Simulation summary

- Ta2V2WMn (P4mm): PET-OMat-S (machine-learned potential) energy of formation -0.09 eV/atom
- La2In2TeSe3 (Pm): BLYP (remark: doubtful: it includes the strain energy of another functional's geometry) energy of formation -1.30 eV/atom
- GaAl4As3Sb2 (R3m): DFT-LDA energy of formation -0.33 eV/atom
- CaAgSCl (R3m): DFT-LDA energy of formation -1.48 eV/atom
- TiMo2AlN4 (P3m1): PET-OMAD-S (machine-learned potential) energy of formation -0.87 eV/atom
- YRhAuIn (Pmmm): r²SCAN+SOC energy of formation -0.65 eV/atom
- Li4Cl3Br (Pm-3m): DFT-LDA (remark: doubtful: it includes the strain energy of another functional's geometry) energy of formation -1.95 eV/atom
- BaCaBiBr (R-3m): rev-vdW-DF2 energy of formation -1.54 eV/atom